First-principles data

compound  system  method  remark  result
NbOI2-type monolayer NbOClBr oriented with Cl above and Br below  relaxed from a polar start  DFT (LDA)  not checked against measurements  lattice constant along the metal-oxygen chain axis 3.817 Å; lattice constant along the halogen-bridged axis 6.754 Å; thickness between its outer atomic planes 4.00 Å; metal dimerization (long minus short metal-metal distance across the halogen bridges) 0.868 Å; in-plane 2D polarization 55 pC/m; electrostatic potential step (vacuum above minus below) -0.432 V
NbOI2-type monolayer NbOI2  at +1% biaxial strain, relaxed from a polar start  DFT-PBEsol  not checked against measurements  lattice constant along the metal-oxygen chain axis 3.898 Å; lattice constant along the halogen-bridged axis 7.541 Å; thickness between its outer atomic planes 4.53 Å; metal dimerization (long minus short metal-metal distance across the halogen bridges) 1.257 Å; in-plane 2D polarization 112 pC/m; effective charge of a metal atom over its polar displacement 9.9 e